Computed values

WC gives intermetallic MoPd (space group Pm3̄m) (remark: doubtful: it includes the strain energy of another functional's geometry) a total energy with respect to the Pmma structure of 501.8 meV atom⁻¹.
PET-OMAD-S (machine-learned potential) predicts that MoCu (space group Pm-3m) has a total energy with respect to the Pmma structure of 258.6 meV atom⁻¹.
DFT-HSE06 predicts that rock-salt GeSe (remark: doubtful: it includes the strain energy of another functional's geometry) has a total energy with respect to the Pmma structure of 68.59 meV atom⁻¹.
vdW-DF-cx predicts that NbPt (space group R-3m) (remark: doubtful: it includes the strain energy of another functional's geometry) has a total energy with respect to the Pmma structure of 300.3 meV atom⁻¹.
MS0 gives cabriite (Pd₂CuSn) (remark: doubtful: it includes the strain energy of another functional's geometry) a total energy with respect to the Pmma structure of 3.13 meV atom⁻¹.
r2SCAN-L gives intermetallic TaRh (space group P2₁/m) (remark: doubtful: it includes the strain energy of another functional's geometry) a total energy with respect to the Pmma structure of 1.09 meV atom⁻¹.